r2SCAN predicts that an O atom (bonded to 4 In; 3.36 Å from the defect) at interstitial H (charge +1; as a hydroxyl; nearest metals Ga at 2.4 Å, In at 2.6 Å, Ga at 2.7 Å, In at 2.7 Å and Ga at 2.8 Å) in amorphous In-Ga oxide (In:Ga = 2:1) (remark: not checked against measurements; a learned potential made the glass; without the cell's charged background, about 0.2 eV higher per unit of positive charge; with the core hole its sign may differ) has an O 1s XPS binding energy shift (initial-state approximation) referenced to the mean of all O sites in the defect-free film of 0.07 eV and an initial-state ΔBE(O 1s) vs. the same atom without the defect of 0.07 eV.